formula & symmetry & theory & magnetic moment [μB/atom] \\
\hline
rhombohedral V$_3$O$_3$(PO$_4$) & R3m & r²SCAN+U & 0.55 \\
Al2CrO5 & Cmcm & r²SCAN+U & 0.00 \\
tetragonal Cr$_2$NiPd$_9$ & P4/mmm & DFT-r2SCAN & 0.00 \\
orthorhombic RaLa$_2$Cr$_2$TiO$_9$ & Cmmm & r²SCAN+U & 0.00 \\
Y3Ti3O8Se2 & P21/m & r²SCAN+U & 0.00 \\
triclinic In$_2$TaBr$_8$ & P$\bar{1}$ & r²SCAN+rVV10 & 0.00 \\
C5H4Br13Cu5N & P-1 & r²SCAN+rVV10 & 0.04 \\
ScCoCuAl & F-43m & DFT-r2SCAN & 0.00 \\